Computed values

NbSe2Br2 [C2/m] by r²SCAN, averaged at 300 K → average effective mass of holes 1.95 m0
Ra3BaPt2 [R3m] by r2SCAN → formation energy from the elements -0.66 eV atom⁻¹